Computed values

* Cl on O's site in amorphous In-Ga-Zn oxide (In:Ga:Zn = 2:3:1), at an O site originally bonded to Ga at 1.84 Å, Ga at 1.87 Å, In at 2.07 Å, Fermi level at the conduction band minimum, against ½Cl2 and ½O2: HSE (remark: a learned potential made the glass; not checked against measurements; one site in one model; the ion has left its site, so it's more like an interstitial near a neutral vacancy; includes a lasting rearrangement of the glass) formation energy in charge state -1 3.36 eV
* atomic Si adsorbed on Rh(111): RPBE//rev-vdW-DF2 (remark: the same calculation in rev-vdW-DF2 missed its lab check) E_f (vs. SiH₄(g), H₂(g)) -1.06 eV
* Ta((CH3)3CN)(N(CH3)2)2 adsorbed on Al-terminated Al3Ta(110): r2SCAN+rVV10//rev-vdW-DF2 (remark: the same calculation in rev-vdW-DF2 missed its lab check) ΔE_form (ref. Ta(s), CH₄(g), NH₃(g), H₂(g)) 4.61 eV
* Ti(N(CH3)2)2(C2H4)Cl adsorbed on Al-terminated Al3Ti(110): rev-vdW-DF2 (remark: this method missed its lab check) formation energy referenced to solid Ti and gas-phase CH₄, NH₃, HCl and H₂ 1.44 eV